{"formula": "ordered Si0.5Sn0.5", "sg": "P6_3mc", "case": "started as P63mc (form 1)", "xc": "GFN1-xTB (tight binding)", "relative energy E_rel (reference: R3m structure) [meV/atom]": 4.47}
{"formula": "wurtzite carborundum", "case": "started as wurtzite", "xc": "PET-OMAD-S (machine-learned potential)", "relative energy E_rel (reference: R3m structure) [meV/atom]": 4.34}
{"formula": "wurtzite germanium carbide", "case": "started as wurtzite", "xc": "PET-MAD-S 1.6 (machine-learned potential)", "relative energy E_rel (reference: R3m structure) [meV/atom]": 14.01}
{"formula": "perovskite cadmium metastannate", "xc": "DFT (PBEsol)", "relative energy E_rel (reference: R3m structure) [meV/atom]": -214.3}
{"formula": "ordered Cd0.5Zn0.5S", "sg": "P-4m2", "xc": "r2SCAN meta-GGA", "remark": "doubtful: it includes the strain energy of another functional's geometry", "relative energy E_rel (reference: R3m structure) [meV/atom]": -14.83}
{"formula": "LiAgO (lithium silver oxide)", "sg": "F-43m", "xc": "SevenNet-0 (machine-learned potential)", "relative energy E_rel (reference: R3m structure) [meV/atom]": 174.9}
{"formula": "orthorhombic barium metatitanate", "xc": "rigid-ion Morse (force field)", "relative energy E_rel (reference: R3m structure) [meV/atom]": 0.00}
{"formula": "ordered PbS0.5Se0.5", "sg": "R-3m", "xc": "DFT (PBEsol)", "remark": "doubtful: it includes the strain energy of another functional's geometry", "relative energy E_rel (reference: R3m structure) [meV/atom]": -297.3}
{"formula": "strontium titanium trioxide", "sg": "Amm2", "xc": "WC", "remark": "doubtful: it includes the strain energy of another functional's geometry", "relative energy E_rel (reference: R3m structure) [meV/atom]": -1.12}
{"formula": "2H epsilon-gallium monoselenide", "xc": "DFT-LDA", "relative energy E_rel (reference: R3m structure) [meV/atom]": 0.36, "G_VRH [GPa]": 18.94, "Young's modulus E in the Hill approximation [GPa]": 47.33}
{"formula": "germanium(II) telluride", "sg": "P6_3mc", "xc": "r2SCAN meta-GGA", "remark": "doubtful: it includes the strain energy of another functional's geometry", "relative energy E_rel (reference: R3m structure) [meV/atom]": 156.3}
{"formula": "bismuth antimonide", "sg": "Fm-3m", "xc": "DFT (PBEsol)", "remark": "doubtful: it includes the strain energy of another functional's geometry", "relative energy E_rel (reference: R3m structure) [meV/atom]": 29.10}
{"formula": "hexagonal boron nitride", "xc": "DFT-LDA", "remark": "doubtful: it includes the strain energy of another functional's geometry", "relative energy E_rel (reference: R3m structure) [meV/atom]": 2.20}
{"formula": "tungsten(IV) sulfide", "sg": "Pa-3", "xc": "SCAN", "remark": "doubtful: it includes the strain energy of another functional's geometry", "relative energy E_rel (reference: R3m structure) [meV/atom]": 724.1}
{"formula": "beta-indium(II) selenide", "sg": "P6_3/mmc", "xc": "DFT (PBE)", "remark": "doubtful: it includes the strain energy of another functional's geometry", "relative energy E_rel (reference: R3m structure) [meV/atom]": -1.05}
{"formula": "tetragonal perovskite lead(II) titanate", "xc": "DFT (PBE)", "relative energy E_rel (reference: R3m structure) [meV/atom]": -23.18}
{"formula": "InTe", "sg": "C2/m", "xc": "PBE+D3(BJ)", "relative energy E_rel (reference: R3m structure) [meV/atom]": -2.46}
{"formula": "rhombohedral potassium metaniobate", "sg": "R3m", "case": "started as R3c", "xc": "r²SCAN+D3(BJ)-ATM", "relative energy E_rel (reference: R3m structure) [meV/atom]": 0.00}
{"formula": "4H-zinc monosulfide", "sg": "P6_3mc", "case": "started as P63mc", "xc": "AM05", "remark": "doubtful: it includes the strain energy of another functional's geometry", "relative energy E_rel (reference: R3m structure) [meV/atom]": -0.61}
{"formula": "magnesium aluminium oxide spinel", "sg": "Fd-3m", "xc": "DFT-LDA", "remark": "doubtful: it includes the strain energy of another functional's geometry", "relative energy E_rel (reference: R3m structure) [meV/atom]": -52.77}
{"formula": "rhenium ditelluride", "sg": "P6_3/mmc", "xc": "SCAN", "remark": "doubtful: it includes the strain energy of another functional's geometry", "relative energy E_rel (reference: R3m structure) [meV/atom]": 2.01}
{"formula": "wurtzite Si0.5Ge0.5", "sg": "P6_3mc", "xc": "SCAN", "remark": "doubtful: it includes the strain energy of another functional's geometry", "relative energy E_rel (reference: R3m structure) [meV/atom]": 17.01}
{"formula": "2H-cadmium diiodide", "sg": "P-3m1", "xc": "PBE+D3(BJ)", "relative energy E_rel (reference: R3m structure) [meV/atom]": -1.65}
{"formula": "Cd2SeTe", "sg": "P-4m2", "xc": "r2SCAN meta-GGA", "remark": "doubtful: it includes the strain energy of another functional's geometry", "relative energy E_rel (reference: R3m structure) [meV/atom]": -4.16}